HSE gives CuSi [Immm] a calculated VBM–CBM gap of 0.00 eV.

GW (G₀W₀@PBE) predicts that ordered AlP0.25As0.75 [Amm2] has a calculated VBM–CBM gap of 1.92 eV.

HSE predicts that H2Ca2O3 [P-3m1] has a calculated VBM–CBM gap of 5.66 eV.

HSE gives Pd6SbTe2 [I4mm] (-1% (001) biaxial strain) a calculated VBM–CBM gap of 0.00 eV.